Computed values

formula, space group, theory, states at the Fermi level [per eV per atom]
Ti3Sn, "I4/mmm, No. 139", r²SCAN, 0.64
La2NiZn, "P2_1/m, No. 11", r²SCAN, 0.69
LaGa3, C2/m, r²SCAN, 0.19
LaPd8Bi2, Immm, r²SCAN, 0.41